First-principles data

| Formula | System | Theory | Remark | Stable charge across the gap of 4H-SiC [e] |
|---|---|---|---|---|
| Sb_Si at a Si dangling-bond site backed by three O atoms near the SiO2/4H-SiC{0001} interface | 4.6 Å into the amorphous SiO2 from interface 1, the Si face, (0001), of 4H-SiC against SiO2 | DFT-HSE06 | one site in one model; shallow levels aren't counted | 0.00 |